Simulation summary

- monoclinic MnCd2I5Cl (Cm), -1.5% uniaxial strain along [100]: DSH theoretical band gap 3.87 eV